Relaxed structures from a DFT study of interstitial H in amorphous In-Ti oxide (In:Ti = 5:1)

They can include metastable forms and reference structures, such as a clean host or a free molecule. Learned potentials proposed many of the starting structures, and made any amorphous part.

A periodic cell (HIn50O95Ti10, charge +1), relaxed in r2SCAN:
156
Lattice="12.7301 0 0 0 12.7301 0 0 0 12.7301" pbc="T T T"
O 0.797 9.138 0.029
In 0.889 2.45 0.196
O 4.27 3.703 0.272
In 2.76 8.646 0.446
O 4.945 9.035 0.545
Ti 7.228 12.289 0.535
O 12.43 6.144 0.677
O 8.659 11.084 0.66
O 5.613 11.607 0.84
O 0.054 0.717 0.919
O 10.286 3.952 0.99
In 6.679 7.961 0.981
O 8.38 6.556 1.092
In 12.119 8.102 1.088
In 4.676 5.519 1.372
O 2.791 6.551 1.357
In 3.744 1.987 1.499
O 10.385 0.367 1.706
O 5.784 1.735 1.667
In 8.445 4.509 1.746
O 0.867 3.78 1.787
In 10.427 10.918 1.862
O 6.373 4.499 2.09
In 11.755 4.769 2.096
In 4.031 10.991 2.088
O 3.178 0.123 2.224
O 10.681 8.909 2.269
O 7.798 9.054 2.34
O 2.641 9.529 2.369
O 7.624 12.665 2.419
Ti 12.213 0.399 2.712
O 8.548 2.506 2.69
O 5.737 7.095 2.704
O 12.409 11.343 2.837
In 9.091 7.556 2.928
O 0.632 7.908 3.094
Ti 9.219 0.891 3.2
O 10.782 6.256 3.209
O 2.928 2.681 3.389
In 7.39 10.776 3.441
In 2.464 6.669 3.478
In 6.631 1.989 3.605
O 4.163 5.271 3.551
O 5.334 10.439 3.569
O 0.729 1.222 3.73
O 8.277 5.558 3.735
In 1.102 9.951 3.708
O 9.454 11.23 3.786
In 0.913 3.359 3.928
Ti 6.345 5.523 3.872
O 11.473 3.679 3.959
O 10.883 0.907 4.107
In 2.768 0.653 4.174
In 5.331 8.495 4.382
O 1.171 5.394 4.522
In 11.9 7.493 4.523
O 6.27 3.838 4.701
O 8.188 1.069 4.827
O 4.954 1.391 4.784
In 4.211 3.56 4.79
O 3.287 8.072 4.783
O 2.237 11.399 4.781
In 9.975 5.005 4.924
O 9.719 8.023 5.026
O 7.24 9.438 5.103
O 12.329 9.488 5.233
O 6.128 6.693 5.284
In 10.261 10.09 5.345
In 11.23 2.142 5.776
O 0.41 3.02 6.111
O 11.429 6.159 6.057
O 2.868 0.881 6.285
O 6.529 11.862 6.309
O 3.079 3.882 6.439
O 9.977 3.642 6.458
In 0.555 5.249 6.551
Ti 2.111 11.592 6.645
In 8.365 0.213 6.683
In 4.92 0.396 6.699
O 8.447 5.88 6.833
O 5.133 9.199 6.821
Ti 6.811 10.019 6.756
O 9.032 10.962 6.807
In 3.141 8.049 6.851
Ti 9.485 7.582 7.04
O 1.856 9.837 7.123
O 0.646 12.448 7.146
O 10.312 0.933 7.251
O 4.25 6.278 7.328
O 1.182 7.186 7.315
O 10.675 8.96 7.283
In 6.441 6.406 7.362
In 1.937 2.338 7.489
O 7.849 8.406 7.567
In 12.717 9.056 7.68
O 3.691 11.694 7.717
O 5.71 4.309 7.909
Ti 3.779 4.647 8.04
In 9.486 4.673 8.246
O 6.016 1.174 8.345
O 1.432 4.609 8.359
O 10.24 6.677 8.512
O 6.49 10.549 8.714
In 9.971 11.136 8.716
O 3.669 2.829 8.847
Ti 6.265 2.912 8.948
In 4.352 10.116 8.881
O 8.425 12.722 8.914
O 8.086 3.12 8.95
O 3.323 8.252 8.992
O 11.984 10.663 8.958
In 0.097 12.643 9.119
In 9.768 1.64 9.225
O 0.883 1.849 9.195
O 10.794 3.509 9.444
In 1.661 6.84 9.479
O 6.558 6.794 9.524
O 0.093 8.296 9.703
In 7.297 8.824 9.731
O 3.579 5.334 9.844
In 0.163 3.682 9.948
O 9.178 9.714 9.93
In 6.6 12.385 9.903
O 10.991 0.133 10.052
In 11.153 6.999 10.379
O 4.557 11.759 10.512
O 0.114 5.737 10.577
In 4.625 7.04 10.562
O 5.236 9.094 10.62
O 5.684 3.037 10.676
O 1.052 11.704 10.722
O 9.603 5.604 10.848
In 3.583 3.34 10.916
In 12.542 9.97 11.097
O 9.442 1.698 11.487
O 2.637 7.237 11.491
In 2.773 12.356 11.52
O 1.695 3.9 11.591
O 6.936 11.053 11.551
H 8.495 1.433 11.693
O 11.96 2.56 11.677
In 10.076 3.737 11.688
In 7.763 6.107 11.673
O 7.764 8.264 11.786
O 10.981 8.413 11.905
O 7.088 0.906 11.969
In 9.318 9.723 11.972
Ti 5.205 10.408 11.996
In 11.136 0.482 12.202
O 2.828 1.541 12.263
O 7.92 4.071 12.354
O 5.689 6.368 12.353
O 11.124 11.077 12.396
In 1.468 5.769 12.489
O 3.346 10.727 12.601
In 6.328 2.848 12.705

A periodic cell (HIn50O95Ti10, charge -1), relaxed in r2SCAN:
156
Lattice="12.7301 0 0 0 12.7301 0 0 0 12.7301" pbc="T T T"
In 1.906 5.348 0.212
O 3.794 4.07 0.404
Ti 7.329 12.107 0.427
In 2.782 8.618 0.548
O 4.916 9.009 0.526
O 8.786 10.985 0.538
O 0.066 6.141 0.722
O 10.296 4.138 0.936
O 5.693 11.513 0.857
In 6.708 8.049 1.036
In 12.253 8.051 1.043
O 12.52 1.069 1.128
O 8.362 6.58 1.11
In 3.67 2.188 1.496
In 4.831 5.569 1.521
O 5.716 1.895 1.576
O 1.024 3.705 1.556
O 2.973 6.666 1.572
In 8.44 4.539 1.748
O 10.317 0.242 1.78
In 10.449 10.856 1.902
In 11.881 4.791 1.973
O 10.692 8.843 2.069
In 4.045 11.068 2.102
O 3.224 0.228 2.199
O 6.414 4.447 2.275
O 7.638 12.617 2.296
O 7.865 9.101 2.389
O 2.623 9.637 2.402
O 8.541 2.497 2.64
Ti 12.143 0.459 2.815
O 5.865 7.119 2.796
O 12.415 11.384 2.816
In 9.168 7.547 2.917
Ti 9.155 0.852 3.183
O 10.922 6.292 3.166
O 0.663 7.967 3.16
In 6.615 2.153 3.542
O 2.952 2.734 3.454
In 7.387 10.819 3.513
In 2.532 6.728 3.612
O 5.337 10.477 3.592
O 11.565 3.627 3.738
O 4.27 5.317 3.72
In 1.075 10.009 3.732
O 0.737 1.194 3.845
In 0.935 3.321 3.829
O 8.36 5.563 3.755
O 9.466 11.192 3.799
Ti 6.421 5.545 4.035
In 2.804 0.665 4.149
O 10.815 0.95 4.167
O 1.23 5.326 4.404
In 5.407 8.541 4.468
O 4.993 1.445 4.743
In 10.144 4.936 4.744
In 12.023 7.474 4.66
O 8.092 0.98 4.768
O 3.363 8.152 4.811
O 2.217 11.429 4.836
In 4.226 3.591 4.908
O 6.313 3.866 4.866
O 9.75 7.958 5.029
O 7.306 9.502 5.173
O 12.277 9.567 5.26
O 6.184 6.734 5.39
In 10.186 10.037 5.386
In 11.244 2.104 5.88
O 11.484 5.978 5.997
O 0.387 3.056 6.112
O 2.963 0.863 6.244
O 9.876 3.603 6.276
O 6.553 11.851 6.318
O 2.969 3.862 6.487
In 0.696 5.268 6.46
O 1.054 7.377 6.622
In 8.374 0.22 6.697
In 4.982 0.382 6.658
O 5.097 9.122 6.746
Ti 2.169 11.625 6.703
O 8.314 5.861 6.93
In 3.106 8.055 6.88
Ti 6.677 9.984 6.867
O 9.17 11.041 6.86
Ti 9.36 7.551 7.03
O 10.234 1.027 7.333
O 4.186 6.26 7.349
O 10.626 8.866 7.307
O 1.897 9.899 7.273
O 0.814 12.607 7.335
In 1.892 2.186 7.432
In 6.354 6.415 7.488
O 7.779 8.4 7.619
In 12.703 9.039 7.582
O 3.757 11.668 7.724
O 5.639 4.287 7.981
In 9.457 4.565 8.116
Ti 3.65 4.664 8.133
O 5.943 1.21 8.342
O 1.549 5.01 8.385
O 10.214 6.564 8.398
O 6.502 10.553 8.699
In 9.993 11.12 8.784
O 3.488 2.831 8.867
O 8.353 12.719 8.934
O 0.62 1.993 9.02
Ti 6.245 2.911 8.979
O 8.047 3.103 8.986
O 3.099 8.129 9.049
O 12.051 10.628 8.961
In 3.545 10.234 9.265
In 0.201 12.617 9.336
In 9.709 1.571 9.407
O 10.745 3.492 9.424
O 6.49 6.867 9.628
O 0.088 8.186 9.551
In 0.128 3.819 9.792
In 1.611 6.748 9.805
In 7.187 8.938 9.833
O 3.72 5.272 9.94
O 9.203 9.619 9.928
In 6.507 12.336 9.872
O 10.935 12.697 9.994
In 11.046 6.976 10.232
O 1.731 11.043 10.164
O 12.633 5.699 10.528
O 4.981 9.155 10.588
O 4.489 11.835 10.611
In 4.595 7.051 10.683
O 5.653 2.962 10.753
O 9.499 5.628 10.822
In 3.588 3.31 10.96
In 12.678 9.841 10.964
O 0.568 0.455 11.418
O 1.634 3.873 11.386
O 6.881 10.892 11.496
O 9.756 1.736 11.582
In 2.552 12.365 11.615
H 12.009 3.091 11.74
In 10.038 3.782 11.657
In 7.709 6.133 11.683
O 2.655 7.038 11.688
O 7.119 0.665 11.841
O 7.758 8.281 11.823
O 11.112 8.279 11.841
In 9.48 9.561 11.96
Ti 5.121 10.449 12.003
In 11.162 0.296 12.208
O 2.971 1.597 12.282
O 7.9 4.071 12.382
O 5.72 6.398 12.445
O 11.278 10.935 12.352
In 0.841 2.303 12.595
In 6.626 2.524 12.566
O 0.882 9.165 12.708
O 3.31 10.809 12.706

A periodic cell (HIn50O95Ti10, charge -1), relaxed in HSE06:
156
Lattice="12.7301 0 0 0 12.7301 0 0 0 12.7301" pbc="T T T"
In 1.901 5.351 0.211
O 3.776 4.075 0.421
Ti 7.334 12.072 0.42
O 4.914 9.019 0.525
O 8.793 10.959 0.523
In 2.787 8.624 0.553
O 0.068 6.146 0.723
O 10.286 4.138 0.943
O 5.694 11.512 0.853
In 6.699 8.059 1.044
In 12.256 8.051 1.023
O 12.491 1.059 1.098
O 8.357 6.577 1.124
In 3.679 2.185 1.52
In 4.823 5.585 1.501
O 5.72 1.953 1.619
O 1 3.712 1.557
O 2.967 6.672 1.571
O 10.308 0.233 1.797
In 8.44 4.527 1.766
In 10.436 10.857 1.899
In 11.87 4.804 1.961
O 10.683 8.846 2.007
In 4.057 11.07 2.11
O 3.276 0.233 2.251
O 6.422 4.519 2.252
O 7.65 12.585 2.283
O 7.865 9.081 2.4
O 2.61 9.668 2.388
O 8.516 2.474 2.656
Ti 12.12 0.465 2.79
O 5.849 7.135 2.79
O 12.401 11.402 2.801
In 9.18 7.55 2.913
Ti 9.144 0.843 3.173
O 10.932 6.321 3.157
O 0.674 7.972 3.164
O 2.946 2.726 3.465
In 7.398 10.8 3.508
In 6.61 2.111 3.594
In 2.543 6.729 3.611
O 5.354 10.448 3.571
O 11.571 3.673 3.733
O 4.281 5.313 3.703
O 8.366 5.567 3.749
In 1.06 10.025 3.711
O 0.724 1.206 3.79
In 0.928 3.328 3.816
O 9.474 11.156 3.796
Ti 6.411 5.544 4.001
O 10.806 0.989 4.143
In 2.772 0.668 4.171
O 1.286 5.307 4.417
In 5.416 8.53 4.469
In 10.158 4.981 4.731
In 12.034 7.492 4.658
O 8.081 0.925 4.753
O 4.988 1.453 4.798
O 6.305 3.866 4.822
O 3.385 8.127 4.816
O 2.185 11.433 4.838
In 4.222 3.6 4.897
O 9.74 7.957 5.038
O 7.286 9.539 5.195
O 12.274 9.564 5.224
O 6.187 6.716 5.37
In 10.206 10.026 5.387
In 11.219 2.147 5.854
O 11.519 5.989 5.971
O 0.383 3.053 6.092
O 2.945 0.84 6.263
O 9.883 3.663 6.257
In 0.708 5.273 6.448
O 6.552 11.855 6.39
O 3.008 3.826 6.502
O 1.061 7.374 6.627
In 8.384 0.2 6.694
In 4.97 0.38 6.694
Ti 2.159 11.605 6.701
O 5.104 9.093 6.755
In 3.101 8.041 6.877
Ti 6.65 9.971 6.883
O 9.297 11.096 6.859
O 8.29 5.895 6.97
Ti 9.35 7.568 7.049
O 10.178 1.118 7.305
O 4.164 6.232 7.34
O 10.653 8.838 7.296
O 1.881 9.886 7.251
O 0.811 12.558 7.344
In 1.889 2.198 7.421
In 6.318 6.395 7.471
O 7.819 8.458 7.606
In 12.713 9.016 7.603
O 3.745 11.636 7.715
O 5.623 4.271 8.02
In 9.441 4.569 8.104
Ti 3.635 4.652 8.148
O 5.912 1.217 8.385
O 1.559 5.003 8.363
O 10.19 6.564 8.415
O 6.481 10.531 8.714
In 10.012 11.121 8.803
O 3.455 2.845 8.897
O 8.353 12.721 8.937
O 0.601 1.992 8.981
Ti 6.239 2.908 9.008
O 8.029 3.111 8.986
O 3.095 8.134 9.037
O 12.058 10.601 8.992
In 3.541 10.229 9.274
In 0.222 12.603 9.33
In 9.71 1.582 9.382
O 10.725 3.509 9.422
O 6.445 6.922 9.57
O 0.107 8.16 9.557
In 0.121 3.789 9.802
In 1.634 6.733 9.8
In 7.183 8.933 9.84
O 3.712 5.28 9.943
O 9.173 9.659 9.94
In 6.515 12.317 9.866
O 10.957 12.718 9.939
In 11.069 6.937 10.231
O 1.744 11.046 10.171
O 12.659 5.679 10.497
O 4.945 9.166 10.613
O 4.494 11.841 10.615
In 4.602 7.055 10.679
O 5.645 2.951 10.78
O 9.517 5.629 10.884
In 3.587 3.322 10.979
In 12.69 9.82 10.957
O 0.591 0.471 11.396
O 1.633 3.862 11.402
O 6.862 10.896 11.502
O 9.795 1.724 11.551
In 2.565 12.374 11.609
H 12.016 3.085 11.722
In 10.024 3.762 11.668
O 2.663 7.033 11.69
In 7.749 6.134 11.761
O 7.763 8.278 11.826
O 11.122 8.273 11.809
O 7.141 0.658 11.887
In 9.497 9.546 11.951
Ti 5.105 10.459 12.005
In 11.195 0.287 12.155
O 2.965 1.596 12.317
O 11.284 10.941 12.311
O 7.9 4.046 12.404
O 5.735 6.404 12.432
In 0.846 2.301 12.612
In 6.622 2.507 12.587
O 0.889 9.148 12.697
O 3.316 10.829 12.71

A periodic cell (In50O95Ti10), relaxed in r2SCAN:
155
Lattice="12.7301 0 0 0 12.7301 0 0 0 12.7301" pbc="T T T"
In 1.865 5.329 0.179
O 3.74 4.055 0.365
Ti 7.359 12.117 0.412
In 2.79 8.609 0.523
O 4.921 9.04 0.524
O 8.806 10.982 0.518
O 0.048 6.124 0.714
O 10.298 4.17 0.818
O 5.69 11.571 0.811
In 12.255 8.044 1.011
In 6.696 8.059 1.028
O 12.49 1.068 1.11
O 8.342 6.578 1.069
In 3.739 2.18 1.517
O 0.998 3.683 1.542
In 4.809 5.567 1.484
O 2.956 6.652 1.54
O 5.762 1.884 1.578
In 8.438 4.542 1.706
O 10.325 0.222 1.778
In 11.85 4.769 1.946
In 10.439 10.834 1.907
O 10.706 8.825 2.071
In 4.058 11.065 2.061
O 3.222 0.226 2.172
O 6.403 4.452 2.228
O 7.658 12.611 2.293
O 7.872 9.107 2.368
O 2.632 9.636 2.371
O 8.565 2.51 2.615
Ti 12.134 0.436 2.825
O 5.849 7.124 2.773
O 12.415 11.371 2.816
In 9.154 7.54 2.89
O 10.892 6.272 3.126
O 0.668 7.959 3.127
Ti 9.161 0.852 3.165
O 2.953 2.727 3.435
In 7.388 10.817 3.513
In 6.649 2.17 3.554
In 2.533 6.726 3.584
O 5.339 10.479 3.563
O 11.546 3.614 3.71
O 4.269 5.308 3.689
O 8.347 5.557 3.719
In 1.093 9.993 3.714
O 0.746 1.185 3.81
In 0.928 3.313 3.808
O 9.466 11.185 3.798
Ti 6.402 5.554 4.002
In 2.811 0.649 4.127
O 10.825 0.93 4.165
O 1.244 5.312 4.371
In 5.396 8.544 4.449
In 11.995 7.477 4.592
O 5.012 1.451 4.716
In 10.125 4.929 4.723
O 8.124 1.006 4.766
O 6.312 3.879 4.847
O 3.359 8.146 4.796
O 2.231 11.413 4.816
In 4.226 3.585 4.887
O 9.745 7.959 5.007
O 7.29 9.486 5.158
O 12.292 9.55 5.243
O 6.169 6.727 5.369
In 10.205 10.041 5.377
In 11.244 2.115 5.859
O 11.492 5.982 5.934
O 0.393 3.055 6.069
O 2.989 0.849 6.212
O 9.885 3.616 6.28
O 6.577 11.851 6.293
In 0.692 5.276 6.414
O 2.982 3.831 6.483
In 5.008 0.387 6.631
O 1.076 7.365 6.629
In 8.396 0.227 6.695
Ti 2.202 11.603 6.68
O 5.101 9.104 6.758
O 9.181 11.047 6.845
O 8.302 5.866 6.935
In 3.118 8.033 6.869
Ti 6.682 9.978 6.852
Ti 9.368 7.553 7.001
O 10.268 1.033 7.326
O 10.623 8.877 7.287
O 1.924 9.886 7.27
O 0.858 12.605 7.318
In 1.863 2.134 7.39
O 4.183 6.231 7.359
In 6.345 6.417 7.468
In 12.713 9.024 7.542
O 7.787 8.399 7.606
O 3.791 11.66 7.692
O 5.628 4.254 8.016
Ti 3.648 4.62 8.116
In 9.457 4.583 8.115
O 5.971 1.22 8.323
O 1.524 5.016 8.349
O 10.28 6.556 8.327
O 6.531 10.563 8.679
In 10.002 11.085 8.766
O 8.395 0.012 8.931
O 0.508 1.981 8.929
O 3.38 2.803 8.872
O 12.07 10.61 8.925
Ti 6.293 2.898 8.998
O 8.098 3.107 9.042
O 3.111 8.108 9.051
In 3.57 10.224 9.228
In 0.207 12.595 9.306
In 9.807 1.565 9.389
O 10.772 3.544 9.454
O 0.077 8.17 9.523
O 6.461 6.865 9.611
In 0.163 3.845 9.664
In 1.593 6.745 9.777
In 7.186 8.937 9.809
In 6.546 12.343 9.848
O 3.65 5.23 9.946
O 9.216 9.584 9.912
O 10.948 12.637 10.004
O 1.741 11.043 10.124
In 11.04 6.98 10.191
O 12.613 5.67 10.531
In 4.552 7.048 10.633
O 4.988 9.161 10.57
O 4.52 11.845 10.572
O 5.614 2.917 10.739
O 9.399 5.697 10.702
In 3.531 3.29 10.944
In 12.689 9.823 10.934
O 0.617 0.492 11.393
O 1.463 3.727 11.411
O 10.08 1.851 11.541
O 6.899 10.926 11.476
In 2.604 12.354 11.543
In 9.897 3.877 11.557
In 7.635 6.169 11.639
O 2.623 7.009 11.667
O 7.275 0.709 11.846
O 7.727 8.308 11.812
O 11.107 8.254 11.823
In 9.482 9.544 11.947
Ti 5.138 10.46 11.982
In 11.224 0.244 12.207
O 3.066 1.56 12.282
O 7.854 4.088 12.33
O 11.307 10.898 12.346
O 5.668 6.414 12.416
In 6.596 2.522 12.547
In 1.011 2.17 12.716
O 0.891 9.143 12.671
O 3.319 10.803 12.663

A periodic cell (HIn50O95Ti10, charge +1), relaxed in r2SCAN:
156
Lattice="12.7301 0 0 0 12.7301 0 0 0 12.7301" pbc="T T T"
In 0.968 2.436 0.164
O 4.512 3.572 0.151
In 2.73 8.578 0.395
O 4.931 8.914 0.526
O 12.406 6.212 0.594
O 8.592 11.284 0.701
O 5.711 11.427 0.847
Ti 7.142 12.462 0.779
O 12.712 0.789 0.914
In 6.701 7.929 1.037
In 12.061 8.174 1.04
O 10.301 3.866 1.108
O 8.4 6.524 1.169
O 2.843 6.479 1.314
O 6.075 1.554 1.416
In 3.988 1.888 1.365
In 4.741 5.366 1.411
H 10.246 2.987 1.527
O 0.948 3.881 1.67
O 10.377 0.417 1.846
In 8.322 4.524 1.793
In 10.347 10.946 1.904
In 4.056 10.857 2.041
O 3.306 0.051 2.061
In 11.883 4.907 2.083
O 6.324 4.242 2.296
O 10.665 8.938 2.3
O 7.827 9.109 2.333
O 2.602 9.455 2.331
Ti 12.193 0.393 2.717
O 7.575 12.714 2.678
O 8.678 2.523 2.769
O 5.84 6.998 2.761
O 12.406 11.342 2.805
In 9.071 7.572 2.99
O 0.597 7.875 3.119
O 3.002 2.65 3.188
O 10.777 6.274 3.199
In 2.468 6.656 3.426
Ti 9.241 0.86 3.459
In 6.696 2.124 3.488
O 4.172 5.255 3.567
O 5.297 10.344 3.587
In 7.338 10.77 3.564
O 0.778 1.222 3.662
O 11.553 3.648 3.746
In 1.072 9.928 3.688
In 0.951 3.322 3.835
O 8.279 5.517 3.795
O 9.426 11.267 3.857
In 2.804 0.615 3.972
Ti 6.352 5.482 4.033
O 10.957 0.859 4.258
In 5.331 8.42 4.423
O 5.013 1.366 4.499
O 1.219 5.327 4.452
In 11.869 7.503 4.58
In 4.174 3.491 4.748
O 2.219 11.409 4.701
In 10.092 4.876 4.801
O 3.277 8.034 4.762
O 6.242 3.823 4.859
O 8.254 1.18 4.982
O 9.721 8.008 5.057
O 7.261 9.301 5.114
O 12.282 9.519 5.24
O 6.086 6.652 5.404
In 10.196 10.092 5.415
In 11.301 1.98 6
O 11.478 6.029 6.012
O 2.983 0.897 6.058
O 0.417 3.01 6.112
O 6.551 11.744 6.063
O 9.999 3.543 6.345
In 4.995 0.34 6.402
O 3.032 3.85 6.398
In 0.67 5.238 6.501
Ti 2.159 11.647 6.576
Ti 6.801 9.977 6.742
In 8.209 0.288 6.843
In 3.094 8.059 6.82
O 5.106 9.182 6.794
O 8.428 5.861 6.855
O 8.948 11.003 6.853
O 1.804 9.937 7.044
Ti 9.414 7.553 7.089
O 1.097 7.27 7.2
O 0.826 12.713 7.185
O 10.618 8.944 7.3
O 10.281 0.859 7.441
In 1.966 2.167 7.396
O 4.184 6.289 7.424
In 6.416 6.338 7.471
O 7.804 8.377 7.628
In 12.675 9.121 7.622
O 3.759 11.723 7.582
O 6.308 1.281 7.729
O 5.694 4.304 7.849
Ti 3.673 4.641 8.067
In 9.579 4.613 8.105
O 1.605 4.861 8.393
O 10.196 6.646 8.551
O 3.599 2.745 8.746
Ti 6.36 2.865 8.692
O 6.457 10.56 8.659
In 9.95 11.192 8.721
In 4.328 10.123 8.829
O 11.982 10.767 8.844
O 8.143 3.16 8.89
O 3.175 8.352 8.919
O 8.364 12.729 9.032
O 0.834 1.949 9.134
In 0.069 12.726 9.131
In 9.712 1.636 9.43
O 10.832 3.533 9.399
In 1.598 6.956 9.437
O 6.633 6.744 9.632
O 0.016 8.375 9.668
In 7.279 8.857 9.786
O 3.864 5.145 9.913
O 9.19 9.736 9.934
In 0.206 3.749 9.951
O 10.993 0.114 10.144
In 6.635 12.27 10.054
O 5.731 2.682 10.42
In 11.143 7.057 10.397
O 4.569 11.673 10.49
O 0.133 5.787 10.564
O 5.156 8.963 10.552
In 4.671 6.907 10.659
O 1.049 11.709 10.687
In 3.67 3.198 10.844
O 9.731 5.662 11.077
In 12.468 10.04 11.09
O 2.641 7.169 11.423
O 6.952 10.688 11.421
O 1.803 3.875 11.54
In 2.787 12.267 11.528
O 9.413 1.787 11.589
In 10.113 3.729 11.643
O 12.024 2.723 11.7
In 7.802 6.125 11.661
O 7.793 8.234 11.844
O 6.937 0.621 11.878
O 10.926 8.519 11.894
In 9.209 9.855 11.992
Ti 5.24 10.252 11.96
O 2.873 1.476 12.214
In 10.997 0.545 12.271
In 6.551 2.64 12.349
O 7.938 4.114 12.404
In 1.481 5.705 12.473
O 5.744 6.301 12.454
O 11.059 11.124 12.458
O 3.372 10.637 12.583
O 0.784 9.133 12.696

A periodic cell (HIn50O95Ti10, charge +1), relaxed in HSE06:
156
Lattice="12.7301 0 0 0 12.7301 0 0 0 12.7301" pbc="T T T"
In 0.954 2.446 0.158
O 4.517 3.552 0.162
In 2.725 8.589 0.405
O 4.933 8.912 0.529
O 12.455 6.219 0.602
O 8.581 11.246 0.696
O 5.699 11.429 0.841
Ti 7.14 12.433 0.789
O 12.651 0.823 0.894
In 12.051 8.169 0.993
O 10.292 3.868 1.116
In 6.692 7.924 1.051
O 8.392 6.503 1.175
O 2.855 6.479 1.313
O 6.069 1.549 1.425
In 3.987 1.873 1.379
In 4.746 5.356 1.414
H 10.248 2.993 1.533
O 0.923 3.854 1.679
O 10.353 0.391 1.849
In 8.315 4.503 1.798
In 10.339 10.941 1.9
O 3.335 0.047 2.102
In 11.883 4.912 2.062
In 4.065 10.857 2.058
O 10.66 8.932 2.233
O 6.33 4.252 2.296
O 7.832 9.07 2.347
O 2.581 9.493 2.318
Ti 12.168 0.405 2.699
O 7.576 12.678 2.666
O 8.66 2.49 2.764
O 5.859 6.989 2.773
O 12.396 11.37 2.779
In 9.088 7.557 2.98
O 3.007 2.64 3.197
O 10.801 6.297 3.18
O 0.627 7.881 3.161
Ti 9.226 0.846 3.45
In 2.483 6.653 3.43
In 6.687 2.106 3.504
In 7.358 10.736 3.547
O 0.766 1.227 3.616
O 4.19 5.249 3.554
O 5.324 10.304 3.565
O 11.56 3.684 3.736
In 1.048 9.952 3.671
In 0.944 3.317 3.822
O 8.295 5.506 3.789
O 9.432 11.243 3.85
In 2.78 0.62 3.985
Ti 6.361 5.473 4.024
O 10.943 0.9 4.233
In 5.363 8.403 4.435
O 5.012 1.373 4.525
O 1.3 5.286 4.466
In 11.868 7.533 4.58
In 4.17 3.5 4.744
O 2.191 11.419 4.699
O 6.237 3.822 4.836
In 10.125 4.909 4.78
O 3.326 8.003 4.766
O 8.241 1.142 4.964
O 9.716 8.001 5.058
O 7.265 9.333 5.138
O 12.249 9.544 5.199
O 6.101 6.626 5.403
In 10.183 10.087 5.424
In 11.274 2.021 5.98
O 11.529 6.03 5.97
O 2.973 0.881 6.067
O 0.412 3.003 6.098
O 6.538 11.747 6.145
O 9.999 3.596 6.324
In 4.987 0.35 6.42
O 3.073 3.813 6.421
In 0.695 5.247 6.483
Ti 2.156 11.634 6.573
In 8.206 0.294 6.846
In 3.091 8.057 6.809
O 5.125 9.17 6.801
Ti 6.782 9.978 6.764
O 8.403 5.897 6.902
O 9.002 11.041 6.865
O 1.771 9.932 7.001
Ti 9.391 7.573 7.102
O 1.104 7.276 7.2
O 0.845 12.679 7.217
O 10.635 8.921 7.286
O 10.242 0.933 7.421
In 1.957 2.165 7.39
O 4.159 6.274 7.431
In 6.381 6.311 7.477
O 7.833 8.427 7.636
In 12.673 9.122 7.633
O 3.75 11.696 7.568
O 6.304 1.326 7.705
O 5.681 4.293 7.886
Ti 3.655 4.633 8.086
In 9.569 4.623 8.094
O 1.619 4.876 8.372
O 10.189 6.649 8.547
Ti 6.37 2.866 8.705
O 6.445 10.542 8.686
In 9.943 11.204 8.744
O 3.549 2.762 8.782
In 4.327 10.128 8.84
O 8.141 3.175 8.89
O 3.148 8.397 8.884
O 11.969 10.761 8.87
O 8.351 0.017 9.037
O 0.786 1.964 9.093
In 0.079 12.721 9.14
In 9.717 1.655 9.414
O 10.819 3.557 9.392
In 1.616 6.98 9.424
O 6.609 6.774 9.609
O 0.025 8.373 9.663
In 7.263 8.85 9.802
In 0.207 3.756 9.944
O 3.872 5.15 9.925
O 9.146 9.776 9.95
O 10.994 0.13 10.117
In 6.659 12.238 10.088
O 5.731 2.655 10.425
In 11.158 7.038 10.371
O 0.159 5.795 10.539
O 4.571 11.675 10.499
O 5.124 8.956 10.568
In 4.695 6.891 10.685
O 1.054 11.719 10.696
In 3.681 3.211 10.86
O 9.75 5.667 11.114
In 12.476 10.038 11.076
O 2.658 7.182 11.42
O 6.921 10.662 11.439
In 2.794 12.265 11.532
O 9.451 1.791 11.571
In 10.123 3.73 11.64
O 1.817 3.882 11.552
O 12.04 2.786 11.685
In 7.838 6.122 11.722
O 6.972 0.605 11.905
O 7.795 8.222 11.854
O 10.933 8.508 11.854
In 9.217 9.83 11.994
Ti 5.22 10.239 11.965
O 2.852 1.463 12.243
In 10.98 0.518 12.251
In 6.546 2.619 12.355
O 7.934 4.091 12.411
In 1.504 5.721 12.444
O 11.048 11.114 12.436
O 5.759 6.292 12.467
O 3.373 10.638 12.583
O 0.783 9.124 12.678
